r²SCAN+rVV10 predicts that C₁₂H₁₂O₂ (space group P2₁/c, monoclinic) has a B/G of 2.27, a speed of sound (longitudinal) of 3.78 km s⁻¹, a transverse speed of sound of 1.99 km s⁻¹, an average sound velocity of 2.23 km s⁻¹, a Debye temperature (Θ_D) of 326 K and a theoretical minimum κ_L of 1.0 W/(m·K). r²SCAN predicts that TiMoGe (space group Pmmn, orthorhombic) has a worst-axis resistivity scaling figure of merit ρ_0 × λ of 33.5 ×10⁻¹⁶ Ω m². r²SCAN predicts that Mg₁₂PdIn₃ (space group P4/mmm, tetragonal) has a mean Bader effective charge Q_B of Mg of 1.19 e, a mean Bader effective charge Q_B of Pd of -4.67 e and a mean Bader effective charge Q_B of In of -3.22 e. r²SCAN gives LaYPtZn (space group Amm2, orthorhombic) a DOS at the Fermi level of 0.88 per eV per atom. r²SCAN gives MgHfIr₂ (space group Fm3̄m, cubic) a reflection dip wavelength λ_dip of 500 nm and a reflectivity at the dip wavelength of 31 %. r²SCAN gives YIr (space group Pnma) a calculated fundamental gap including spin–orbit effects of 0.00 eV. r²SCAN+U gives Li₂CrSnF₆ (space group P1, triclinic) a number of 2p electrons per fluorine atom in filled states of 5.7 and an occupied F 2p band centre relative to the VBM of -5.31 eV. r²SCAN predicts that Ti₃NbC (space group C2/m, monoclinic) has an electric field gradient V_zz at Nb of -10.8 ×10²¹ V/m², a η_Q(Nb) of 0.09, a modulus of the niobium nuclear quadrupole coupling e²Qq/h of 83.9 MHz, a highest Nb NQR frequency of 14.0 MHz, an electric field gradient V_zz at C of 0.85 ×10²¹ V/m² and a η_Q(C) of 0.47.